Computed values

Crystal & Symmetry & Case & Method & Remark & Log10 of the solubility in N atoms per host atom (100 °C) & Log10 of the solubility in N atoms per host atom (400 °C) & Log10 of the solubility in N atoms per host atom (800 °C) \\
\hline
tetragonal NbAl$_3$ & I4/mmm & point defect N$_\text{i}$, in equilibrium with N$_2$ at 1 bar, compound phases excluded & r2SCAN+rVV10 on rescaled r2SCAN geometries & not checked against measurements & -12.6 & -9.1 & -7.4 \\
cubic Au & Fm$\bar{3}$m & point defect N$_\text{i}$, in equilibrium with N$_2$ at 1 bar, compound phases excluded & r2SCAN+rVV10 on rescaled r2SCAN geometries & the same calculation in r2SCAN missed its lab check on heats of solution & -55.1 & -32.4 & -21.8 \\
orthorhombic TiSi$_2$ & Cmcm & point defect N$_\text{i}$, in 1 bar NH$_3$ + 1 bar H$_2$, provided no compound precipitates & RPBE on rescaled r2SCAN geometries & not checked against measurements & -26.2 & -14.2 & -8.5 \\